DFT results

Formula & Symmetry & Case & Theory & Remark & Result \\
\hline
Sr2PtNiO6 & R-3 & Na substituting for Sr, 1 in 6 & HSE06 & - & mean density of states in a window of roughly ±0.4 eV centred on E_F 0.399 states/eV per atom \\
monoclinic ZrH2S2 & C2/m & - & r2SCAN+D3(BJ) & doubtful & cell length a 6.358 angstrom; unit cell dimension c 8.297 angstrom \\
UAs & Fm-3m & La substituting for U, 1 in 16 & PBEsol & doubtful & total spin magnetic moment of the cell 33.92 μ_B \\
monoclinic Al2Ge2O7 & P2_1/c & (0 1 0) surface, 9.6 Å film & LDA & - & electron affinity 5.11 eV \\
Ga2SeS & Imm2 & sheet, 2 layers & r2SCAN+D3(BJ) & - & directionally averaged hole effective mass (harmonic mean) 3.537 m_0 \\
hexagonal Ta3V7Ge6 & P-62m & neutral Ta-on-vanadium antisite defect (5-fold site), 32-atom cell, from the pure elements & LAK & doubtful: it includes the strain energy of another functional's geometry & ΔE_f 0.04 eV \\
rhombohedral Y4PdAg2Ga & R-3m & (10-10) surface, 7.2 Å film & HSE06 & - & computed band gap 0.00 eV \\
monoclinic Ba4AlInSn2As2 & Pm & - & HSE06 & - & computed band gap 0.38 eV \\
monoclinic Pt8PdAl2 & C2/m & (0 0 1) surface, 11.9 Å film & HSE06 & - & workfunction 4.96 eV \\
rhombohedral SrTiF6 & R-3m & (11-20) surface, 3.6 Å film & PBEsol & - & ionization potential (IP) 9.16 eV \\
AgCuHgGeS4 & I-4 & Pt substituting for Cu, 1 in 4 & BLYP & doubtful & total spin magnetic moment of the cell 0.209 μ_B; largest local spin magnetic moment μ_spin 0.081 μ_B \\
trigonal InGa5PSb5 & P3m1 & Si at the Ga position (site 1 of 5), 1 in 20 & SevenNet-l3i5 (machine-learned potential) & - & energy of substitution 0.70 eV \\
tetragonal Ta5W4Al & P4/mmm & (1 1 0) surface, 6.9 Å film & r²SCAN & - & mean nearest-neighbor separation 2.730 angstrom; extent of the slab's atomic coordinates along the surface normal 5.228 angstrom; minimum interatomic distance 2.686 angstrom \\
rhombohedral Cd3Zn2SSe4 & R3m & - & HSE06 & - & computed band gap 1.64 eV \\
monoclinic InS2 & C2/m & - & rVV10 & - & bulk modulus B_0 38 GPa \\
MgCu2SiS4 & Pmn21 & Ta substituting for Mg, 1 in 4 & PBEsol & - & total spin magnetic moment of the cell 1 μ_B; largest local spin magnetic moment μ_spin 0.453 μ_B \\
cubic TiIrZn2 & F-43m & - & PBEsol & - & bulk modulus B_0 178 GPa \\
monoclinic Si2C & P2/m & - & PBEsol & - & mean density of states in a window of roughly ±0.4 eV centred on E_F 0.129 states/eV per atom \\
Pt6Ni5P & Immm & - & SevenNet-l3i5 (machine-learned potential) & - & volume 13.6 Å3/atom \\
B8 BaO & - & W at the Ba position, 1 in 18 & DD-r2SCANH & doubtful & total spin magnetic moment of the cell 4 μ_B \\
TiNi2Ga & P4/mmm & (110) surface, 6.4 Å film & LDA & - & workfunction 4.38 eV \\
Cd2Sn2PSb3 & C2 & neutral P vacancy, 32-atom cell, from the pure elements & MACE-MPA-0 (machine-learned potential) & - & ΔE_f 0.82 eV \\
orthorhombic Li5NBr2 & Immm & neutral N-on-Br antisite defect, 40-atom cell & DSH & doubtful & computed largest spacing between adjacent energy levels near the Fermi level 3.240 eV \\
orthorhombic PbSnTe2 & Amm2 & 2D form, 3 layers & rev-vdW-DF2 & - & average electron effective mass 0.10 m_0 \\